Computed values

At the MACE-MPA-0 (machine-learned potential) level, neutral Co on the Sn site (CoSn) (11-fold site) in Co$_{5}$Ga$_{3}$Sn$_{2}$ in P2$_{1}$/m, monoclinic (40-atom cell, from the pure elements) shows an energy of formation of 0.92 eV.

At the LAK level, the neutral Cu interstitial (Cu$_{\mathrm{i}}$) in ordered Ge$_{0.75}$Si$_{0.25}$ in Cmcm, orthorhombic (32-atom cell, Ge-rich) (remark: doubtful: it includes the strain energy of another functional's geometry) shows an energy of formation of 2.30 eV.

At the GGA-PBEsol level, the neutral H interstitial (H$_{\mathrm{i}}$) in La$_{4}$Ag$_{2}$O in I4/mmm, tetragonal (35-atom cell, from the pure elements) shows an energy of formation of -0.66 eV.

According to GGA-PBEsol, neutral Al on the Sc site (AlSc) in Sc$_{3}$AlO in Pm-3m, cubic (40-atom cell, from the pure elements) has an energy of formation of 1.88 eV.

According to PET-MAD-S 1.6 (machine-learned potential), neutral P on the Sb site (PSb) in GaAl$_{2}$P$_{2}$Sb in Cm, monoclinic (54-atom cell, from the pure elements) has an energy of formation of -0.82 eV.

According to r²SCAN, a neutral Nb-on-Ta antisite in Ta6Nb in R-3 (35-atom cell, Ta-rich) (remark: doubtful: the reference from which the result counts may be unsound) has an energy of formation of -0.06 eV.

At the r²SCAN level, neutral Se on the Pd site (SePd) in K$_{2}$PdSe$_{2}$ in Immm, orthorhombic (35-atom cell, from the pure elements) shows an energy of formation of 0.80 eV.

At the r²SCAN+rVV10 level, a neutral O monovacancy (VO) (next to 1 Nb and 2 Ni) in NiNbO$_{4}$ in I4$_{1}$md, tetragonal (36-atom cell, from the pure elements) shows an energy of formation of 1.62 eV.

According to PET-OMAD-S (machine-learned potential), a neutral Sn monovacancy (VSn) (site 2 of 2) in Y$_{8}$InSn$_{5}$ in I-4, tetragonal (28-atom cell, from the pure elements) has an energy of formation of 2.66 eV.

According to PET-MAD-S 1.6 (machine-learned potential), neutral Y on the Ag site (YAg) in YAgAl in P-6m2, hexagonal (36-atom cell, from the pure elements) has an energy of formation of 1.46 eV.

At the PET-OMat-S (machine-learned potential) level, a neutral K vacancy in KAgCdS2 in P2/c (30-atom cell, from the pure elements) shows an energy of formation of 2.64 eV.

According to r²SCAN, a neutral Cu-on-Zn antisite (site 3 of 4) in Ru2CuZn9 in P4/mmm (48-atom cell, from the pure elements) has an energy of formation of 0.19 eV.

According to PET-OMat-S (machine-learned potential), neutral As on the Sb site (AsSb) in ordered Ga$_{0.5}$Al$_{0.5}$As$_{0.5}$Sb$_{0.5}$ in P3m1, trigonal (36-atom cell, from the pure elements) has an energy of formation of -0.66 eV.

At the MS2 level, a neutral Bi interstitial in Sc6PtBi2 in P31m (27-atom cell, from the pure elements) (remark: doubtful: it includes the strain energy of another functional's geometry) shows an energy of formation of 1.23 eV.

At the HSE06+D3(BJ) level, neutral Mo on the Ta site (MoTa) (next to 4 Se and 2 Te) in ordered TaMoSe$_{3.5}$Te$_{0.5}$ in Pm, monoclinic (24-atom cell, from the pure elements) (remark: doubtful: it includes the strain energy of another functional's geometry) shows an energy of formation of 0.51 eV.

At the PET-MAD-S 1.6 (machine-learned potential) level, a neutral Pt monovacancy (VPt) in Ti$_{3}$PtC$_{2}$ in P6$_{3}$/mmc, hexagonal (48-atom cell, from the pure elements) shows an energy of formation of 2.79 eV.